Calculated properties

the reaction CH2NH2* → CH2NH* + H* on Al-terminated RuAl(100) | optB88-vdW//rev-vdW-DF2 (remark: not checked against measurements) | reaction energy relative to isolated adsorbed species, without coadsorbate interactions: 0.21 eV
reaction of water with Si(SiH3)3-F (a cluster model for silicon previously etched with a halogen) that breaks the Si-F bond in aqueous solution, in neat water with 6 additional explicit waters, associative route | LC-ωPBE-D3(BJ)/SMD//B3LYP-D4 (remark: this method missed its lab check; the change with temperature is unreliable) | base-10 logarithm of the per-bond Eyring rate (s⁻¹) in neat water at 80 °C: 2.4 | base-10 logarithm of the per-bond Eyring rate (s⁻¹) in neat water at 160 °C: 2.6
Ge substituting for one Ru atom in the outermost plane of stepped Ru(10-15) | rev-vdW-DF2 | Ge height above the topmost atoms of the clean surface: 0.07 angstrom | Ge displacement from the ideal lattice site: 0.07 angstrom | shortest d(Ge–Ru): 2.63 angstrom | net Bader charge of Ge: 0.05 e | maximum displacement of the host atoms: 0.08 angstrom
CH3 adlayer on the Mo/Si-terminated (110) surface of tetragonal MoSi2, surface cell area 1.25 nm² | optB88-vdW//rev-vdW-DF2 (remark: not checked against measurements; the surface itself rearranges) | E_ads per adsorbate at 8.8 nm⁻² (average, negative = bound): -1.88 eV | E_ads per adsorbate at 9.6 nm⁻² (average, negative = bound): -1.81 eV | E_ads per adsorbate at 10.4 nm⁻² (average, negative = bound): -1.68 eV
monolayer GeSe (SnS type), zigzag lattice constant changed by -2%, armchair unchanged, internal coordinates relaxed from a polar input structure | HSE06 on r2SCAN+rVV10 geometries (remark: not checked against measurements) | in-plane electric polarisation (P_2D): 509 pC/m | effective charge per metal atom averaged over the polar displacement: 4.8 e
reaction AlI2* + CuCl* → AlClI2* + Cu* on the Al-terminated θ-CuAl2(001) surface | rev-vdW-DF2 (remark: this method puts whole depositions too far uphill; the surface itself rearranges) | reaction energy relative to isolated adsorbed species, without coadsorbate interactions: 0.02 eV
H-terminated Si(001)-(2×1), reaction GeH4(g) + H* → GeH3* + H2(g) (exchange with a surface group; the molecule's Ge atom gives one of its own H atoms to the leaving group, and takes the surface's) at a surface Si atom, 2.36 nm² surface cell | transition-state theory on r2SCAN+rVV10 (remark: not checked against measurements) | log10 of the reaction rate per free site in s⁻¹ from the gas at 1 Torr and 400 °C: -9.4 | log10 of the reaction rate per free site in s⁻¹ from the gas at 1 Torr and 600 °C: -6.0 | log10 of the reaction rate per free site in s⁻¹ from the gas at 1 Torr and 800 °C: -3.9 | log10 of the reaction rate per free site in s⁻¹ from the gas at 1 Torr and 1000 °C: -2.3
thermal atomic layer deposition of TiAl on the Al-terminated (110) surface of γ-TiAl with a Ti(C6H6)2/Al(CH3)2Cl/H2 pulse sequence, doses: 10 Pa for 2 s then 100 Pa for 10 s then 100 Pa for 10 s, with 5 s purges | a mean-field microkinetic model on rev-vdW-DF2 (worse than guessing on published processes) (remark: this model missed its lab check; the model has no sink for the precursor's carbon, so any that stays limits growth; saturation is unsure, as dense layers rebuild the surface; the cycles deposit an excess of the co-reactant's metal, with solid C favoured; the co-reactant alone keeps depositing its own metal) | net Al atom uptake per ALD cycle at 400 °C: 21 atoms/nm² | net Ti atom uptake per ALD cycle at 400 °C: 0.00 atoms/nm²
bare copper(111), reaction [C5H4N]* + Hf(OtBu)4 → OtBu* + [C5H4N]Hf(OtBu)3* (Hf(OtBu)4 = tetrakis(tert-butoxo)hafnium) at a full inhibitor layer of pyridine (bound by pyridine → C5H4N* + ½ H2; 4.7 per nm²), 1.48 nm² supercell, gas pressure 10 Pa | transition-state theory on optB88-vdW//r2SCAN+rVV10 (remark: not checked against measurements; a surface atom is drawn up, over an unknown barrier; from a constrained structure, not a true saddle; the final products' energy is unknown; with estimated vibrations) | log10(net TOF / s⁻¹) at 150 °C, without competing reactions: -44.0 | log10(net TOF / s⁻¹) at 250 °C, without competing reactions: -36.4 | log10(net TOF / s⁻¹) at 350 °C, without competing reactions: -31.3
bare Mo(110), reaction [O]* + MoCl5 → Cl* + [O]MoCl4* at a full inhibitor layer of pivalic acid (bound by tBuCOOH → C5H9O* + O* + ½ H2; 2.6 per nm²), 1.54 nm² cell | optB88-vdW//r2SCAN+rVV10 (remark: not checked against measurements; from a constrained structure, not a true saddle; the top may be a constrained point on the way into the layer) | energy of the transition state with respect to the separated reactants: -0.60 eV
non-crystalline InGaZnO4 formed by cooling at 270 kelvin per picosecond, O atom (neighbours Ga at 1.89 Å (which has 4 O), In at 2.06 Å (5 O), In at 2.07 Å (5 O); 2.47 Å from the defect) at interstitial H (charge -1; as H on metal; nearest metals Ga at 1.8 Å, Zn at 1.8 Å, Zn at 2.0 Å, Ga at 2.7 Å and In at 3.5 Å) | r2SCAN ΔSCF (remark: not checked against measurements; a learned potential made the glass; usually not the lowest form at this charge; without the cell's charged background, about 0.2 eV higher per unit of positive charge) | O 1s chemical shift in binding energy, referenced to the average of all O sites in the defect-free film: -0.14 eV
amorphous Si3N4 with 4.3 NH2 and 4.3 NH per nm², reaction Mo(MeCp)(CO)2(NO) → Mo(MeCp)(CO)(NO)* + CO (Mo(MeCp)(CO)2(NO) = dicarbonyl(methylcyclopentadienyl)(nitrosyl)molybdenum), 1.16 nm² cell | r2SCAN+rVV10 (remark: one patch of a glass that a learned potential made; the slab has a lower form) | dTS(Mo–N) of the bond formed in the reaction: 2.22 angstrom | Mo–C separation at the saddle point for the bond that breaks: 2.54 angstrom | minimum possible magnitude of the transition state's imaginary frequency: 198 cm-1 | ΔE_ZPE of the transition state with respect to the isolated reactants: -0.01 eV